{"formula": "Ge1 O8 Si2 Sn1", "sg": "Cmm2", "xc": "DFT (r2SCAN)", "calculated band gap [eV]": 3.19}
{"formula": "Mg2 N4 Si1 Sn1", "sg": "I-4", "case": "under uniaxial strain of +1.6% in the [001] direction", "xc": "HSE06@PBE", "calculated band gap [eV]": 3.21}
{"formula": "O3 W1", "sg": "Pm-3m", "case": "under uniaxial strain of -2% in the [110] direction", "xc": "revPBE", "calculated band gap [eV]": 0.67, "observed": "unstrained O3 W1 (monoclinic, P21/c): band gap = 2.8 eV"}
{"formula": "Ge1 Hf2 Si3 Zr2", "sg": "Pm", "case": "biaxially strained by +1.2% in the (001) plane", "xc": "DFT-PBE", "calculated band gap [eV]": 0.00}
{"formula": "O6 Sn1 Sr2 Zr1", "sg": "C2/m", "case": "biaxially strained by +1.5% in the (001) plane", "xc": "HSE06@PBE", "calculated band gap [eV]": 5.38}
{"formula": "Si1 Sn1", "sg": "Pmma", "case": "biaxially strained by -2.4% in the (001) plane", "xc": "PBE0", "calculated band gap [eV]": 0.00}
{"formula": "Al4 In1 Sb5", "sg": "R3m", "xc": "hybrid DFT (HSE06)", "calculated band gap [eV]": 1.58}
{"formula": "K1 Ni1 P1 S4", "sg": "P42/mnm", "case": "biaxially strained by +1% in the (001) plane", "xc": "HSEsol", "calculated band gap [eV]": 2.86}